Calculated properties

Compound, Symmetry, System, Functional, Remark, Result
trigonal ordered Ge₀.₂₅Si₀.₇₅, "P3m1, trigonal", "V_Ge⁰ (site 2 of 2), 32-atom cell", GFN1-xTB (tight binding), -, calculated E_gap (HOMO-LUMO) 0.000 eV
monoclinic Ge₉Si₅, "Cm, monoclinic", "V_Si⁰ (site 4 of 5), 42-atom cell", DFT-r2SCAN, "doubtful: the moment doesn't fit the electron count, so bands are partly filled on this k-mesh", calculated E_gap (HOMO-LUMO) 0.000 eV; calculated width of the largest electronic gap close to E_F 0.219 eV
HfSnGe2O8, Cmmm, "N substituting for O (next to 2 Ge and 1 Hf), 1 in 32", DFT (LDA), -, calculated E_gap (HOMO-LUMO) 0.828 eV
monoclinic ordered SnSe₀.₂₅Te₀.₇₅, "P2/c, monoclinic", "V_Te⁰ (site 3 of 3), 32-atom cell", DFT-r2SCAN, -, calculated E_gap (HOMO-LUMO) 0.000 eV
Pb5HgTe6, C2/m, "S substituting for Te (site 1 of 2), 1 in 24", DFT-PBEsol, -, calculated E_gap (HOMO-LUMO) 0.000 eV
C54 Al₂Ru, -, "Sb_Ru, 1 in 8", DFT-r2SCAN, -, calculated E_gap (HOMO-LUMO) 0.000 eV
Ga2AlAs3, R3, "Cd substituting for Al (site 2 of 2), 1 in 4", r2SCAN+D3(BJ)-ATM, -, calculated E_gap (HOMO-LUMO) 0.000 eV
monoclinic Ni₄Ti₃Ge₂Si₂, "C2/m, monoclinic", "Au_Ni, 1 in 12", OFR2, -, calculated E_gap (HOMO-LUMO) 0.000 eV
In6GaN7, Imm2, "neutral In interstitial, 28-atom cell", SCAN+rVV10, -, calculated E_gap (HOMO-LUMO) 0.000 eV
KPbP, P63mc, "C substituting for P, 12.5% C", DFT-r2SCAN, -, calculated E_gap (HOMO-LUMO) 0.057 eV
MnGeO3, C2/c, "Bi substituting for Ge, 1 in 8", B3LYP, not the ground state, calculated E_gap (HOMO-LUMO) 1.870 eV; net spin magnetisation per cell 39 μB; maximum site-projected spin moment 4.384 μB
SiGe, R3, "Mg substituting for Si (site 3 of 4), 1 in 24", DFT (LDA), -, calculated E_gap (HOMO-LUMO) 0.000 eV
trigonal Bi₂Ca₂Se₅, "P3̄m1, trigonal", "As_Se (next to 3 Bi), 5% As", HSE06+D3(BJ), -, calculated E_gap (HOMO-LUMO) 0.000 eV
rhombohedral ordered Sn₀.₀₆₂₅Ge₀.₈₇₅Si₀.₀₆₂₅, "R3m, rhombohedral", "Hᵢ⁰, 48-atom cell", WC, -, calculated E_gap (HOMO-LUMO) 0.000 eV
orthorhombic ordered Cd₀.₂₅Hg₀.₇₅S₀.₂₅Te₀.₇₅, "Pmm2, orthorhombic", "Ga_Cd, 1 in 4", MS0, -, calculated E_gap (HOMO-LUMO) 0.000 eV
rhombohedral Y₄Ba₃O₉, "R3, rhombohedral", "Au_Y (site 4 of 4), 6.25% Au", DFT-HSE06, -, calculated E_gap (HOMO-LUMO) 2.323 eV; net spin magnetisation per cell 2 μB; maximum site-projected spin moment 0.910 μB